Simulation summary

Compound & System & Functional & Remark & Surface segregation energy of an interstitial solute from bulk Cu onto the Cu fracture surface (< 0 when bound) [eV] \\
\hline
B segregant at the Al-terminated Cu(111)/α-Al2O3(0001) coincidence interface & one solute per 0.72 nm² of interface, lattice-matched at 13:4 surface cells with a 13.9° twist, mismatch strain of -4.2% and -4.2% taken up by Al2O3 & r²SCAN & not checked against measurements; an idealized interface, with no sites tried inside the Al2O3; the cell's two interfaces act on each other across the thin layer; a lower, rearranged form isn't counted; the fracture surfaces are metastable & -1.35 \\